DFT results

| formula | case | functional | spin population summed over all Al atoms [electrons] | spin population summed over all Ir atoms [electrons] | spin population summed over all O atoms [electrons] |
|---|---|---|---|---|---|
| alpha-alumina | Ir atom occupying an Al lattice site, spin-3/2 center with charge +3 and roughly C3 symmetry | DD-PBE0 on HSE06 geometries | 0.03 | 1.62 | 1.35 |